{"compound": "Ta3Pb", "space_group": "Pm-3n, cubic", "system": "Nb_Ta, on 1 of 24 sublattice sites", "method": "DFT-r2SCAN", "remark": "doubtful", "D(E) averaged from about 0.4 eV below to about 0.4 eV above E_F [states/eV per atom]": 0.818}
{"compound": "SnS2", "system": "neutral S-on-Sn antisite in a sheet, 36-atom cell", "method": "PBE+D3", "ionization potential [eV]": 6.9}
{"compound": "cubic double perovskite Ba2CaOsO6(110) slab", "system": "t_film = 9.0 Å", "method": "DFT-PBE", "E_vac − E_F [eV]": 3.6}
{"compound": "ordered CoGe0.5Si0.5", "space_group": "P21, monoclinic", "method": "DFT-PBEsol", "remark": "doubtful: it includes the strain energy of another functional's geometry", "heat of formation [eV atom⁻¹]": -0.5}
{"compound": "HfSnS4(110) slab", "space_group": "I41/a, tetragonal", "system": "t_film = 4.4 Å", "method": "DFT-PBE", "ionization potential [eV]": 5.9}
{"compound": "RuAl2Co", "space_group": "Fm-3m", "system": "(110) surface, 4.1 Å film", "method": "DFT-PBEsol", "E_vac − E_F [eV]": 4.9}
{"compound": "ordered Ba0.5Sr0.5", "space_group": "Pm-3m, cubic", "method": "revPBE", "volume [Å^3/atom]": 56}
{"compound": "Ga2In2As3Sb", "space_group": "Pmm2, orthorhombic", "method": "PBE+D3(BJ)", "calculated E_gap [eV]": 0.0}